Calculated properties

RPBE on r2SCAN geometries run on interstitially incorporated Ga in amorphous Ru72B28, seeded in the largest open-volume sites and relaxed, site-averaged (remark: not checked against measurements; a learned potential made the glass; other atoms move most in some hops) finished: solution energy at the easiest hop's saddle (against bulk Ga) = 1.73 eV
RPBE//rev-vdW-DF2 run on atom of oxygen bound to the silicon-terminated (110) face of Mo3Si already covered with 11.1 carbon atoms per square nanometer, cell cross-section 1.35 nm^2 (remark: the same calculation in rev-vdW-DF2 missed its lab check on clean surfaces; the surface itself rearranges; the layer rearranges into a lower form than its reference; may include a further rebuilding of the surface) finished: formation energy (against H2O(g) and H2(g)) = -0.53 eV, change in adsorption energy from the clean surface (positive if weaker) = -0.28 eV
binary-encounter-Bethe (BEB) theory on G0W0 levels//ωB97X-D3(BJ) run on gaseous AsFBr2, name: dibromofluoroarsine (remark: this method missed its lab check) finished: peak total electron-impact ionization cross section = 12.7 Å²
rev-vdW-DF2 run on bare monoclinic ZrO2(001), ordered monolayer of the carboxylic acid C7H6O2 (R-COOH → RCOO* + H*, R = phenyl, H* on a surface anion), 3.73 molecules per nm², 1 per cell (remark: this kind of calculation missed its lab check; includes a rearrangement of the surface) finished: monolayer thickness (from the uncoated surface's top atom to the molecules', not counting H) = 4.8 Å
r2SCAN ΔSCF on r2SCAN+rVV10 geometries run on amorphous Si3N4 with 4.3 F and 4.3 NH per nm², Cl atom (bonded to Hf; one of 4 alike) of intact adsorbed HfCl4, coverage 0.86 per nm² (remark: its lab check passed, but had no case like this; one small patch, and a learned potential made the glass; the surface is metastable, as it has a lower form) finished: core-level Cl 2p3/2 binding energy (from the vacuum level of the adsorbate-free surface, calibrated to one measured line) = 203.92 eV
RPBE//rev-vdW-DF2 run on reaction Ti(C6H6)2* → Ti(cyclo[CCHCHCHCHCH])(C6H6)* + H* on Si-terminated C54-TiSi2(111) precovered with 8.8 Cl per nm², cell cross-section 1.82 nm^2 (remark: the layer has a lower arrangement that the search missed; the barrier may be far too high, as the path may not begin at the reactant's lowest pose; the surface itself rearranges; the layer rearranges into a higher form than its reference, and a lower one may exist; may include a further rebuilding of the surface; any barrier to entering the layer is left out; only an estimate, as no saddle converged) finished: energy of the transition state relative to the gas-phase reactant = 1.71 eV
harmonic transition-state theory on rev-vdW-DF2 run on reaction SiH2Cl2* → SiH2Cl* + Cl* on Si-terminated NiSi2(111) precovered with 1.7 PF3 per nm², cell cross-section 1.15 nm^2 (remark: this method missed its lab check on clean surfaces' barriers; an adsorbed state may be short-lived; only an estimate, as no saddle converged) finished: log10 of the forward rate constant in s⁻¹ (200 °C) = 7.1, log10 of the forward rate constant in s⁻¹ (300 °C) = 8.0, log10 of the forward rate constant in s⁻¹ (400 °C) = 8.6, log10 of the backward rate constant in s⁻¹ (300 °C, per site at unit coverages) = -0.9
r2SCAN+rVV10 run on non-crystalline Zn2SiO4, reaction Si-O + NH3 → Si-NH2 + H-O of one molecule with one Si-O bond, single site chosen for a low-energy product: bond length 1.65 Å, Si under attack bound to 4 O, departing O bound to 1 Si and 2 Zn with angles of 119° and 123° to that bond (remark: not checked against measurements; a learned potential made the glass; other bonds change too; the search is unsure in glasses with a metal) finished: energy of the molecule beside the bond before it reacts (relative to the free gas and the empty glass) = 1.27 eV
HSE06 hybrid DFT run on HfZrO4 [Pc], Al on Zr's site next to Y on Zr's site, polar orthorhombic phase, Hf and Zr in alternate (001) planes, charge -1, spin 1/2, about C1 symmetry, nucleus: Al with 6 O at 1.91 to 2.01 Å, part of the defect, 1.91 Å from the atom with the most spin (remark: this charge is never the stable one; the isotropic part lacks core polarization) finished: principal ²⁷Al hyperfine value (smallest in size) = -27.3 MHz, principal ²⁷Al hyperfine value (middle in size) = -30.1 MHz, principal ²⁷Al hyperfine value (largest in size) = -30.5 MHz
r2SCAN meta-GGA run on tetragonal As1 Ta1 [I4_1md], isolated 0.59 nm thick (001) slab, asymmetric slab of 4 atomic layers, ordered H adlayer (8.4 atoms/nm²) on the Ta-terminated top surface, 300 K, transport along the lower-conductivity in-plane <100> direction (remark: not checked against measurements; magnetic here, unlike the bulk, perhaps spuriously; functionals differ widely on its moments) finished: ballistic conductance per width = 2.07 G₀/nm, ballistic conductance per cross-sectional area = 0.274 ×10¹⁵ S/m², ratio to the bulk's ballistic conductance per area = 6.70, ratio to the bulk's conductivity (at the same constant relaxation time) = 4.43, share of the ballistic conductance in the majority spin channel = 42 %, ratio to the clean film's ballistic conductance (along the same crystal direction) = 0.638
r2SCAN+rVV10 run on hydroxylated monoclinic HfO2(-111) with 2.3 terminal and 2.3 bridging OH/nm², reaction O-H* + Fe(iPr-amd)2 → O-Fe(iPr-amd)* + HiPr-amd (first ligand exchange; iPr-amd = N,N'-diisopropylacetamidinato), periodic surface cell, 1.31 nm² (remark: this method missed its lab check on barriers; crowded by its periodic images) finished: activation barrier (from the adsorbed state) = 0.52 eV, transition-state energy (relative to the separated reactants) = -1.40 eV, reverse barrier (from the adsorbed products) = 0.93 eV
r2SCAN meta-GGA run on cubic Al1 Mo3 [Pm-3n] (remark: not checked against measurements) finished: bulk ballistic conductance per area at 300 K (along [1-10]) = 0.497 ×10¹⁵ S/m²
PBEsol ΔSCF on r2SCAN+rVV10 geometries run on a-Ta2O5 (4.7 OH/nm²), C atom (in C4H10Al; bonded to 2 H, C and Al; one of 2 alike) of the adsorbed product of the step O-H* + AlEt3 → O-AlEt2* + C2H6, adsorbate coverage of 0.79 per nm² (remark: not checked against measurements; one small patch, and a learned potential made the glass; the surface is metastable, as it has a lower form; the product may have lower forms) finished: core-level C 1s binding-energy shift (relative to C bonded to 2 H, C and Al in gaseous AlEt3) = -1.90 eV
PBEsol on HSE06 geometries run on 4H-SiC, arsenic substitutional on silicon neighboring a titanium substitutional on silicon, 4H polytype, charge 0, spin 1/2, on the hexagonal site of Si and the quasi-cubic site of Si, about Cs symmetry, nucleus: As with 4 C at 1.89 to 1.94 Å, part of the defect, 3.2 Å from the atom with the most spin finished: quadrupole coupling eQVzz/h of ⁷⁵As = -27.5 MHz, net spin on the atom (in its Voronoi cell) = 0.033 electrons
PBE0-D3(BJ)/SMD//B3LYP-D4 run on SiH(OH)2-GeH3 + OH⁻ + N(CH3)4⁺ reaction (aqueous, Si-Ge cleavage, SiGe cluster model), reactants plus 3 explicit H2O, preformed etchant complex conc. 1 M, associative mechanism (remark: this method missed its lab check) finished: Gibbs energy of the reactant complex relative to the separated reactants (25 °C) = -17.6 kJ/mol, Gibbs energy of the first transition state relative to the separated reactants (Si-O forms and 2 H transfers, 25 °C) = 31.4 kJ/mol, Gibbs energy of the first intermediate relative to the separated reactants (adduct, 25 °C) = 2.8 kJ/mol, Gibbs energy of the second intermediate relative to the separated reactants (with the bond broken and a new group on the center, 25 °C) = -47.2 kJ/mol, Gibbs energy of the third transition state relative to the separated reactants (H transfer, 25 °C) = -34.3 kJ/mol, Gibbs energy of the product complex relative to the separated reactants (25 °C) = -98.9 kJ/mol
r2SCAN+rVV10 on rescaled PBEsol geometries run on cubic N1 Ti1 [Fm-3m], close-packed step with a square microfacet (A-step) on the Ti termination of the (111) surface, no reconstruction, monolayer-high (remark: not checked against measurements; a single point with large forces left, so relaxing it would change the energy; run without spin, though a magnetic state lies lower; the unreconstructed terrace may be unstable against steps; not resolved from the numerical error) finished: step-step repulsion coefficient A (in an energy per length of A/w² for terraces of width w) = -250 meV Å
one-shot HSE06 on r2SCAN+rVV10 orbitals and geometries run on free-standing La2O3 (10-10) thin film of 5 cation layers (hexagonal, P-3m1), indices defined for lattice constants 3.9, 3.9, 6.1 Å, nothing adsorbed (remark: not checked against measurements) finished: surface energy (mean of both faces) = 1.33 J/m2, energy relative to the bulk hexagonal (P-3m1) phase = 397.5 meV per cation
DFT (PBEsol) run on rhombohedral Ga1 In1 O4 Zn1 [R3m], manganese substitutional on zinc, ordered structure, charge state +1, 4 unpaired electrons (remark: its small supercell probably lowers the symmetry) finished: distance from Mn to O (the nearest O) = 1.89 Å, stretching force constant between Mn and O (the nearest O) = 7.8 eV/Å², distance from Mn to O (the 2nd to 3rd nearest O) = 1.97 Å, stretching force constant between Mn and O (the 2nd to 3rd nearest O) = 4.2 eV/Å², distance from Mn to O (the 4th nearest O) = 1.98 Å, stretching force constant between Mn and O (the 4th nearest O) = 3.8 eV/Å²
rev-vdW-DF2 run on reaction Ir(EtCp)(cod)* → Ir(cyclo[C(CHCH3)CHCHCHCH])(cod)* + H* on Ir(211) precovered with 7.7 O per nm², 1.82 nm² cell, cod: 1,5-cyclooctadiene finished: C-H distance in the transition state (breaking bond) = 1.64 Å, magnitude of the transition state's imaginary frequency (rigid slab) = 517 cm-1, net Bader charge on the adsorbate in the transition state = 0.85 e, zero-point correction to the forward barrier = -0.15 eV
r2SCAN meta-GGA run on heavily As-doped diamond (Fd-3m, doping concentration 1.4 × 10²¹ cm⁻³, 0.781% of C lattice sites), periodically doped with neutral impurities, r2SCAN cell parameters from before doping, excluding SOC (remark: not checked against measurements) finished: shift on doping of the lowest level into which the conduction band edge splits = -0.204 eV, spectral weight of the lowest level into which the conduction band edge splits = 50 %, shift on doping of the second-lowest level into which the conduction band edge splits = -0.060 eV, spectral weight of the second-lowest level into which the conduction band edge splits = 46 %
r2SCAN on HSE06 geometries run on beta-Ga2O3 [C2/m], magnesium substitutional on gallium neighboring a silicon substitutional on gallium, charge +1, spin 1/2, on the Ga site with 4 O at a mean 1.84 Å and the Ga site with 6 O at a mean 2.00 Å, about C1 symmetry, nucleus: Ga with 4 O at 1.83 to 1.87 Å, 4.36 Å from the atom with the most spin (remark: the sign means little, as η is near 1) finished: quadrupole coupling eQVzz/h of ⁶⁹Ga = 16.9 MHz
DFT (PBEsol) run on hexagonal Al3 Y1 [P6_3/mmc], randomly distributed Al vacancies, 6.2 defects per 100 lattice sites, i.e. 8% of the Al sublattice finished: density = 3.58 g/cm³, volume change from the perfect crystal with as many sites (uncertain by 0.5 points or more) = -1.3 %
r2SCAN meta-GGA run on amorphous oxide with a metal composition of In:Ga:Zn = 1:1:4, O atom (bonded to 1 Ga and 3 Zn; 2.71 Å from the defect) at an O vacancy with one H 2.1 Å away (charge -1; as H on metal; the missing O was bonded to 1 Ga and 2 Zn; the metals nearest to the vacant site are Ga at 1.5 Å, Zn at 1.6 Å, Zn at 1.9 Å, Ga at 3.3 Å and Zn at 3.4 Å) (remark: such values missed their lab check; a learned potential made the glass; it may ionize in a larger cell; metals trap two of the electrons, and in HSE06 such forms are almost never as stable as charge +1) finished: quadrupole coupling C_Q of ¹⁷O = 2.02 MHz, field-gradient asymmetry η = 0.47
transition-state theory on r2SCAN+rVV10 run on a single Na adatom on Al(100) (remark: this method missed its lab check on barriers) finished: rate per path of hopping in the easiest direction (25 °C) = 1.1e+10 s⁻¹, rate per path of hopping in the easiest direction (100 °C) = 3.2e+10 s⁻¹, rate per path of hopping in the easiest direction (250 °C) = 1.1e+11 s⁻¹